Calculated properties

## shorted MIM capacitor with a wurtzite Al0.67Sc0.33N(0001) dielectric and Mo(110) electrodes, 8 cation planes thick, ordered alloy with zigzag chains of the rarer cation, bcc Mo strained to fit the film, abrupt single-domain model, with Al in place of all the outermost cations at its top interface
TASK on r²SCAN+rVV10 geometries results
remark: not checked against measurements
difference between the polarities in the two interfaces' mean electron barrier (polarized up minus down): -0.09 eV